Computed values

Nb9Ta7 (Pm-3m), neutral Vac_Ta defect (site 1 of 3), supercell of 32 atoms by r2SCAN-L → DOS near E_F (about ±0.4 eV) 1.231 states/eV per atom
(010) Sn2Ge3S2Se3 surface (Cm), 4.0 Å thin film by WC → ionization potential 4.77 eV
BiAgSr2 (Fm-3m) by HSE06 (remark: doubtful: it includes the strain energy of another functional's geometry) → heat of formation -0.70 eV per atom
(010) LiPoO2Br surface (P2_1/m), 8.2 Å thin film by PBEsol → EA 3.61 eV
Ba2SrGa (P4/mmm) by r2SCAN → cell parameter a 4.200 angstrom, lattice parameter c 10.65 angstrom
LiNO3 (C2/c) by r2SCAN → cell parameter a 8.077 angstrom, b 4.667 angstrom, lattice parameter c 5.635 angstrom
NaC2O2 (P2_1/c), neutral Vac_Na defect, 40-atom supercell, referenced to the pure elements by MACE-MPA-0 (machine-learned potential) → formation energy 2.49 eV
ScBaTe3 (P-1), Lu_Sc defect, site fraction 1/6 by r2SCAN (remark: doubtful: it includes the strain energy of another functional's geometry) → energy of substitution -0.32 eV
LiTaCoGa (F-43m) by r2SCAN → volume 12.6 Å³ per atom
AlHf4P (I422), Ti_Hf defect, site fraction 1/16 by HSE06 (remark: doubtful: it includes the strain energy of another functional's geometry) → energy of substitution 0.28 eV
SrAuP (Cmc21), (100) surface, 12.0 Å film by HSE12s (remark: doubtful: it includes the strain energy of another functional's geometry) → surface energy σ 0.40 J/m²
V2O5 (P2_1/c) by r2SCAN+D3(BJ) → cell parameter a 5.112 angstrom, b 5.394 angstrom, lattice parameter c 8.009 angstrom, theoretical density 3.023 g cm⁻³, mean nearest-neighbour distance 1.656 angstrom, interaxial angle β in the conventional cell 115.2 ° [lab value: V2O5 (orthorhombic, Pmmn): density = 3.35 g/cm³]
Mo4S3SeTe4 (P3m1) by vdW-DF2 → theoretical HOMO-LUMO gap 0.000 eV
AgF (P6_3/mmc), neutral F_i defect, F-rich limit, 36-atom supercell by PBEsol → formation energy -0.53 eV
(010) Co5Fe surface (Cmmm), 15.8 Å thin film by HSE06 → theoretical bandgap energy 0.00 eV
(100) Ca4Sb2N surface (I4/mmm), 9.5 Å thin film by PBEsol → DOS near E_F (about ±0.2 eV) 0.963 states/eV per atom
MgZn7S7Te (P1) by LDA → theoretical largest E_g near the Fermi energy 1.133 eV, theoretical HOMO-LUMO gap 1.133 eV
Ag3K3Sb2 (R-3m), Se_Sb defect, site fraction 1/8 by rMS-RPBEl → theoretical largest E_g near the Fermi energy 1.282 eV, theoretical HOMO-LUMO gap 0.000 eV
MoRu4Co3 (Cmm2), neutral Co vacancy (site 2 of 2), 32-atom cell, from the pure elements by SevenNet-l3i5 (machine-learned potential) → formation energy 1.39 eV
(100) Nb2TiSi2 surface (P4/mbm), 10.0 Å thin film by vdW-DF2 (remark: doubtful: it includes the strain energy of another functional's geometry) → surface energy σ 2.28 J/m²
In6Al7 (R-3m), Pb substituting for In (16-fold site), 1 in 24 by r2SCAN (remark: doubtful) → DOS near E_F (about ±0.4 eV) 0.384 states/eV per atom
GaNiRuMg (Pmmm), neutral H_i defect, supercell of 32 atoms by r2SCAN → largest displacement of a host atom 0.117 angstrom
RuWV (P4/nmm) by rev-vdW-DF2 → DOS near E_F (about ±0.2 eV) 0.731 states/eV per atom
(010) HgAg2SiSe3Te surface (Cm), 16.7 Å thin film by r2SCAN+SOC → ionization potential 5.72 eV
(110) Zn3AuPt2 surface (P4/mmm), 4.0 Å thin film by HSE06 → workfunction 4.69 eV
SnNiY (P31m), As_Sn defect, site fraction 1/9 by r2SCAN+rVV10+SOC → DOS near E_F (about ±0.4 eV) 0.397 states/eV per atom
(11-20) Cu2Ca2PAs surface (P-6m2), 8.1 Å thin film by optB86b-vdW → theoretical smallest valence-to-conduction band gap at the same k-point 0.640 eV
Al2Ga3In3P8 (Pmm2), neutral Al_In defect (site 2 of 2), supercell of 64 atoms by HSE06 → theoretical largest E_g near the Fermi energy 2.226 eV, theoretical HOMO-LUMO gap 2.226 eV
Co3N (P6_322), Se_N defect, site fraction 1/6 by LDA (remark: doubtful) → energy of substitution 3.77 eV
TiTa3C3Si (Cm) by PBEsol → lowest zone-center optical phonon frequency (negative if imaginary) 101.5 cm^-1
CaF2-type Al2Pt, Pd_Al defect, site fraction 1/16 by HSE06 (remark: doubtful) → energy of substitution 1.01 eV
VCsSe2 (C2/c) by PBEsol+SOC → net magnetization 0.16 Bohr magnetons per atom